Compound & Case & Theory & Remark & Fermi contact coupling A_iso of ¹⁷O [MHz] & ¹⁷O hyperfine coupling A_xx (smallest-magnitude principal value) [MHz] & Intermediate-magnitude ¹⁷O A-tensor principal component [MHz] & ¹⁷O HFC tensor principal value of greatest magnitude [MHz] \\
\hline
amorphous Ga-Zn mixed oxide with a molar Ga-to-Zn ratio of 5:1 & O atom (neighbours Ga at 1.79 Å (which has 3 O), Ga at 1.92 Å (5 O), Ga at 2.02 Å (5 O); 3.16 Å from the defect) at an O vacancy holding one H (charge 0; as H on metal; the missing O was bonded to 2 Ga and 1 Zn; nearest metals Ga at 1.8 Å, Ga at 2.0 Å, Zn at 2.4 Å, Ga at 3.1 Å and Ga at 3.1 Å) & r2SCAN meta-GGA & not checked against measurements; a learned potential made the glass; this form is never the stable one in HSE06 & -34.9 & -17.5 & -18.1 & -69.2 \\
low-density amorphous InGaZnO4 (5.53 g/cm³) & O atom (neighbours Ga at 1.80 Å (which has 3 O), Zn at 1.98 Å (4 O), In at 2.20 Å (4 O); 2.89 Å from the defect) at an O vacancy holding one H (charge 0; as H on metal; the missing O was bonded to 1 In, 2 Ga and 1 Zn; nearest metals Ga at 1.8 Å, In at 2.5 Å, Ga at 2.6 Å, Zn at 2.6 Å and Zn at 3.3 Å) & LAK on r2SCAN geometries & not checked against measurements; a learned potential made the glass; it may ionize in a larger cell; this form is never the stable one in HSE06 & -44.5 & -35.3 & -35.4 & -62.9 \\
amorphous InGaZnO_x (In/Ga/Zn molar ratio 1/4/1) & O atom (neighbours Ga at 1.85 Å (which has 5 O), Ga at 2.03 Å (4 O), Zn at 2.04 Å (5 O), In at 2.15 Å (6 O); 2.8 Å from the defect) at an O vacancy (charge +1; the missing O was bonded to 2 Ga; nearest metals Ga at 1.9 Å, Ga at 2.4 Å, Zn at 2.7 Å, Ga at 2.9 Å and Zn at 3.0 Å) & r2SCAN meta-GGA & not checked against measurements; a learned potential made the glass; this form is never the stable one in HSE06 & -77.1 & -68.0 & -68.1 & -95.1 \\
amorphous InGaZnO_x (In/Ga/Zn molar ratio 1/2/1) & O atom (neighbours Ga at 1.89 Å (which has 4 O), Zn at 1.95 Å (4 O), Zn at 1.99 Å (4 O); 2.45 Å from the defect) with the most spin in its sphere at interstitial H (charge 0; as H on metal; nearest metals Zn at 1.6 Å, Ga at 2.6 Å, Zn at 3.2 Å, Ga at 3.4 Å and In at 3.4 Å) & LAK on r2SCAN geometries & a learned potential made the glass; the structure isn't a minimum in HSE06; this form is never the stable one in HSE06 & -78.0 & -34.0 & -34.0 & -167 \\
amorphous In-Zn mixed oxide with a molar In-to-Zn ratio of 1:1 & O atom (neighbours Zn at 1.93 Å (which has 4 O), Zn at 1.94 Å (4 O), Zn at 1.97 Å (4 O), Zn at 1.98 Å (5 O); 2.41 Å from the defect) at interstitial H (charge 0; as H on metal; nearest metals Zn at 1.8 Å, Zn at 1.8 Å, In at 3.6 Å, In at 3.6 Å and Zn at 3.6 Å) & r2SCAN meta-GGA & a learned potential made the glass; this form is never the stable one in HSE06 & -48.0 & -22.0 & -23.0 & -98.0 \\
amorphous InGaZnO_x (In/Ga/Zn molar ratio 3/1/2) & O atom (neighbours Ga at 1.78 Å (which has 3 O), Zn at 2.00 Å (4 O), In at 2.11 Å (5 O); 2.96 Å from the defect) at an O vacancy (charge +1; the missing O was bonded to 1 In, 1 Ga and 2 Zn; nearest metals Ga at 1.9 Å, Zn at 2.0 Å, Zn at 2.4 Å, In at 2.6 Å and In at 3.4 Å) & LAK on r2SCAN geometries & not checked against measurements; a learned potential made the glass; this form is never the stable one in HSE06 & -56.0 & -40.4 & -41.3 & -86.5 \\
amorphous Ga-Zn oxide (Ga:Zn = 2:1) & O atom (neighbours Ga at 1.83 Å (which has 3 O), Zn at 2.10 Å (4 O), Ga at 2.11 Å (5 O), Zn at 2.11 Å (4 O); 3.21 Å from the defect) at an O vacancy (charge +1; the missing O was bonded to 3 Ga; nearest metals Ga at 1.5 Å, Ga at 2.0 Å, Ga at 2.9 Å, Zn at 3.4 Å and Ga at 3.5 Å) & LAK on r2SCAN geometries & not checked against measurements; a learned potential made the glass; this form is never the stable one in HSE06 & -41.6 & -23.1 & -23.6 & -78.0 \\
amorphous InGaZnO_x (In/Ga/Zn molar ratio 1/1/4) & O atom (neighbours Ga at 1.82 Å (which has 3 O), Ga at 1.89 Å (4 O), Zn at 2.03 Å (5 O); 2.74 Å from the defect) at an O vacancy (charge +1; the missing O was bonded to 1 In, 1 Ga and 1 Zn; nearest metals Ga at 1.7 Å, In at 2.1 Å, Zn at 2.4 Å, In at 3.5 Å and In at 3.5 Å) & LAK on r2SCAN geometries & not checked against measurements; a learned potential made the glass; it may ionize in a larger cell; this form is never the stable one in HSE06 & -97.0 & -86.0 & -86.0 & -118 \\
amorphous In-Ga oxide (In:Ga = 1:1) & O atom (neighbours Ga at 1.84 Å (which has 4 O), Ga at 1.90 Å (5 O), In at 2.19 Å (4 O); 3.21 Å from the defect) at an O vacancy holding one H (charge 0; as H on metal; the missing O was bonded to 3 In; nearest metals In at 1.9 Å, In at 2.1 Å, Ga at 3.2 Å, In at 3.3 Å and In at 3.5 Å) & LAK on r2SCAN geometries & not checked against measurements; a learned potential made the glass; it may ionize in a larger cell; this form is never the stable one in HSE06 & -102 & -90.0 & -90.0 & -127 \\
amorphous In-Zn mixed oxide with a molar In-to-Zn ratio of 1:3 & O atom (neighbours Zn at 1.96 Å (which has 3 O), Zn at 1.98 Å (4 O), Zn at 2.05 Å (4 O), Zn at 2.18 Å (4 O); 2.46 Å from the defect) at an O vacancy (charge +1; the missing O was bonded to 4 Zn; nearest metals Zn at 1.9 Å, Zn at 2.1 Å, Zn at 2.3 Å, Zn at 2.4 Å and Zn at 3.4 Å) & LAK on r2SCAN geometries & not checked against measurements; a learned potential made the glass; the structure isn't a minimum in HSE06; it may ionize in a larger cell; this form is never the stable one in HSE06 & -70.3 & -62.7 & -63.0 & -85.1 \\
amorphous InGaZnO_x (In/Ga/Zn molar ratio 1/3/2) & O atom (neighbours Ga at 1.83 Å (which has 3 O), Ga at 1.87 Å (4 O), Zn at 1.99 Å (4 O); 2.79 Å from the defect) at an O vacancy (charge +1; the missing O was bonded to 3 Ga; nearest metals Ga at 1.7 Å, Ga at 1.7 Å, Zn at 3.1 Å, Ga at 3.3 Å and Zn at 3.3 Å) & HSE06 on r2SCAN geometries & not checked against measurements; a learned potential made the glass; this form is never the stable one in HSE06 & -29.5 & -19.3 & -19.4 & -49.7 \\
amorphous In-Zn mixed oxide with a molar In-to-Zn ratio of 5:1 & O atom (neighbours Zn at 1.88 Å (which has 4 O), Zn at 1.90 Å (4 O), In at 2.04 Å (3 O); 3.71 Å from the defect) at an O vacancy (charge +1; the missing O was bonded to 1 In and 2 Zn; nearest metals In at 1.7 Å, Zn at 2.1 Å, Zn at 2.7 Å, In at 3.6 Å and In at 3.6 Å) & HSE06 on r2SCAN geometries & not checked against measurements; a learned potential made the glass; this form is never the stable one in HSE06 & -25.1 & -14.4 & -14.9 & -46.1 \\
amorphous InGaZnO_x (In/Ga/Zn molar ratio 3/2/1) & O atom (neighbours Ga at 1.83 Å (which has 2 O), Ga at 1.87 Å (4 O), Ga at 1.90 Å (5 O); 2.84 Å from the defect) at an O vacancy holding one H (charge 0; as H on metal; the missing O was bonded to 2 In and 1 Ga; nearest metals Ga at 1.9 Å, In at 2.0 Å, In at 2.3 Å, Ga at 3.3 Å and Zn at 3.4 Å) & r2SCAN meta-GGA & not checked against measurements; a learned potential made the glass; it may ionize in a larger cell; this form is never the stable one in HSE06 & -60.4 & -47.2 & -47.8 & -86.3 \\
amorphous InGaZnO_x (In/Ga/Zn molar ratio 2/1/1) & O atom (neighbours In at 2.05 Å (which has 5 O), In at 2.10 Å (5 O), In at 2.12 Å (4 O); 2.32 Å from the defect) at an O vacancy (charge +1; the missing O was bonded to 3 In; nearest metals In at 1.8 Å, In at 2.1 Å, In at 2.3 Å, In at 3.1 Å and Ga at 3.3 Å) & HSE06 on r2SCAN geometries & not checked against measurements; a learned potential made the glass; it may ionize in a larger cell; this form is never the stable one in HSE06 & -98.0 & -91.0 & -91.0 & -111 \\
amorphous In-Ga-Zn oxide (In:Ga:Zn = 1:3:6) & O atom (neighbours Ga at 1.82 Å (which has 3 O), Zn at 1.88 Å (3 O), Zn at 1.94 Å (4 O); 3.16 Å from the defect) at an O vacancy holding one H (charge 0; as H on metal; the missing O was bonded to 1 Ga and 3 Zn; nearest metals Ga at 1.8 Å, Zn at 1.9 Å, Zn at 2.4 Å, Zn at 2.7 Å and Ga at 2.9 Å) & LAK on r2SCAN geometries & not checked against measurements; a learned potential made the glass; it may ionize in a larger cell; this form is never the stable one in HSE06 & -80.0 & -66.0 & -66.0 & -107 \\
amorphous InGaZnO_x (In/Ga/Zn molar ratio 1/1/2) & O atom (neighbours Ga at 1.91 Å (which has 4 O), Zn at 2.00 Å (4 O), In at 2.20 Å (6 O), In at 2.30 Å (4 O); 3.32 Å from the defect) at an O vacancy holding one H (charge 0; as H on metal; the missing O was bonded to 2 In and 2 Zn; nearest metals In at 1.9 Å, Zn at 2.0 Å, Zn at 2.2 Å, In at 2.7 Å and Zn at 3.5 Å) & HSE06 on r2SCAN geometries & not checked against measurements; a learned potential made the glass; this form is never the stable one in HSE06 & -48.6 & -40.9 & -41.1 & -63.9 \\
amorphous In-Ga mixed oxide with a molar In-to-Ga ratio of 2:1 & O atom (neighbours Ga at 1.87 Å (which has 3 O), Ga at 2.08 Å (6 O), In at 2.19 Å (5 O), In at 2.39 Å (6 O); 2.68 Å from the defect) at an O vacancy (charge +1; the missing O was bonded to 2 In and 1 Ga; nearest metals Ga at 1.8 Å, In at 2.2 Å, In at 2.6 Å, In at 3.2 Å and In at 3.4 Å) & LAK on r2SCAN geometries & not checked against measurements; a learned potential made the glass; it may ionize in a larger cell; this form is never the stable one in HSE06 & -69.2 & -59.8 & -60.1 & -87.7 \\
amorphous InGaZnO_x (In/Ga/Zn molar ratio 3/1/1) & O atom (neighbours In at 2.16 Å (which has 6 O), In at 2.16 Å (4 O), In at 2.19 Å (5 O), In at 2.34 Å (6 O); 3.25 Å from the defect) at an O vacancy (charge +1; the missing O was bonded to 1 In and 3 Zn; nearest metals In at 2.1 Å, Zn at 2.2 Å, Zn at 2.5 Å, Zn at 2.7 Å and Zn at 3.3 Å) & HSE06 on r2SCAN geometries & not checked against measurements; a learned potential made the glass; it may ionize in a larger cell; this form is never the stable one in HSE06 & -79.7 & -72.2 & -72.7 & -94.3 \\
amorphous Ga-Zn oxide (Ga:Zn = 1:1) & O atom (neighbours Ga at 1.84 Å (which has 4 O), Zn at 2.05 Å (4 O), Ga at 2.06 Å (5 O), Ga at 2.29 Å (5 O); 2.44 Å from the defect) at interstitial H (charge 0; as H on metal; nearest metals Zn at 1.8 Å, Ga at 2.6 Å, Ga at 2.7 Å, Ga at 2.8 Å and Ga at 2.9 Å) & LAK on r2SCAN geometries & a learned potential made the glass; this form is never the stable one in HSE06 & -42.0 & -21.9 & -22.1 & -82.1 \\
amorphous InGaZnO_x (In/Ga/Zn molar ratio 4/2/3) & O atom (neighbours Ga at 1.89 Å (which has 4 O), In at 2.08 Å (5 O), In at 2.21 Å (6 O); H at 1.86 Å; 1.86 Å from the defect) at interstitial H (charge 0; as H on metal; nearest metals In at 2.0 Å, In at 2.2 Å, Ga at 2.3 Å, In at 2.5 Å and In at 3.3 Å) & LAK on r2SCAN geometries & a learned potential made the glass; this form is never the stable one in HSE06 & -81.0 & -45.0 & -46.0 & -153 \\
amorphous InGaZnO_x (In/Ga/Zn molar ratio 2/1/3) & O atom (neighbours Zn at 1.89 Å (which has 3 O), Zn at 1.91 Å (4 O), Zn at 2.06 Å (4 O), Zn at 2.21 Å (5 O); 5.06 Å from the defect) at an O vacancy (charge +1; the missing O was bonded to 3 In and 1 Zn; nearest metals In at 2.3 Å, In at 2.4 Å, Zn at 2.5 Å, In at 2.8 Å and Ga at 3.0 Å) & r2SCAN meta-GGA & not checked against measurements; a learned potential made the glass; this form is never the stable one in HSE06 & -23.4 & -11.2 & -11.4 & -47.5 \\
amorphous Ga-Zn mixed oxide with a molar Ga-to-Zn ratio of 1:2 & O atom (neighbours Ga at 1.95 Å (which has 4 O), Ga at 1.96 Å (3 O), Zn at 1.97 Å (4 O), Zn at 2.15 Å (4 O); 1.69 Å from the defect) at an O vacancy holding one H (charge 0; as H on metal; the missing O was bonded to 3 Ga; nearest metals Ga at 1.7 Å, Ga at 1.9 Å, Ga at 2.1 Å, Zn at 2.6 Å and Zn at 3.4 Å) & LAK on r2SCAN geometries & not checked against measurements; a learned potential made the glass; it may ionize in a larger cell; this form is never the stable one in HSE06 & -74.0 & -63.9 & -63.9 & -94.2 \\
amorphous Ga-Zn oxide (Ga:Zn = 1:5) & O atom (neighbours Ga at 1.80 Å (which has 3 O), Zn at 1.94 Å (4 O), Zn at 2.00 Å (5 O); 3.05 Å from the defect) at an O vacancy (charge +1; the missing O was bonded to 2 Ga and 1 Zn; nearest metals Ga at 1.4 Å, Ga at 1.7 Å, Zn at 2.6 Å, Zn at 3.1 Å and Zn at 3.2 Å) & LAK on r2SCAN geometries & not checked against measurements; a learned potential made the glass; the structure isn't a minimum in HSE06; this form is never the stable one in HSE06 & -20.8 & -8.3 & -8.8 & -45.2 \\
amorphous InGaZnO_x (In/Ga/Zn molar ratio 2/1/2) & O atom (neighbours Ga at 1.88 Å (which has 3 O), Ga at 1.88 Å (5 O), Zn at 2.32 Å (5 O), In at 2.51 Å (5 O); 3.17 Å from the defect) at an O vacancy (charge +1; the missing O was bonded to 1 In and 2 Ga; nearest metals Ga at 1.6 Å, Ga at 2.0 Å, In at 2.5 Å, Zn at 3.4 Å and Zn at 3.5 Å) & HSE06 on r2SCAN geometries & not checked against measurements; a learned potential made the glass; the structure isn't a minimum in HSE06; it may ionize in a larger cell; this form is never the stable one in HSE06 & -33.6 & -22.7 & -23.2 & -54.8 \\
amorphous Ga2O3 & O atom (neighbours Ga at 1.83 Å (which has 4 O), Ga at 1.92 Å (3 O), Ga at 1.92 Å (5 O); 3.17 Å from the defect) at an O vacancy (charge +1; the missing O was bonded to 2 Ga; nearest metals Ga at 1.9 Å, Ga at 2.9 Å, Ga at 3.1 Å, Ga at 3.4 Å and Ga at 3.5 Å) & HSE06 on r2SCAN geometries & not checked against measurements; a learned potential made the glass; this form is never the stable one in HSE06 & -82.0 & -70.0 & -71.0 & -106 \\
amorphous In-Ga mixed oxide with a molar In-to-Ga ratio of 1:5 & O atom (neighbours Ga at 1.81 Å (which has 5 O), Ga at 1.89 Å (3 O), Ga at 2.09 Å (5 O); 3.28 Å from the defect) at an O vacancy holding one H (charge 0; as H on metal; the missing O was bonded to 3 Ga; nearest metals Ga at 1.9 Å, Ga at 1.9 Å, Ga at 2.0 Å, Ga at 3.1 Å and Ga at 3.6 Å) & r2SCAN meta-GGA & not checked against measurements; a learned potential made the glass; this form is never the stable one in HSE06 & -29.9 & -20.0 & -20.4 & -49.4 \\
amorphous In-Ga mixed oxide with a molar In-to-Ga ratio of 1:2 & O atom (neighbours Ga at 1.94 Å (which has 6 O), Ga at 1.98 Å (5 O), Ga at 2.12 Å (4 O), In at 2.20 Å (6 O); 3.1 Å from the defect) at an O vacancy (charge +1; the missing O was bonded to 2 In and 1 Ga; nearest metals Ga at 1.9 Å, In at 2.7 Å, Ga at 3.0 Å, Ga at 3.2 Å and In at 3.2 Å) & LAK on r2SCAN geometries & not checked against measurements; a learned potential made the glass; it may ionize in a larger cell; this form is never the stable one in HSE06 & -63.1 & -52.4 & -52.7 & -84.1 \\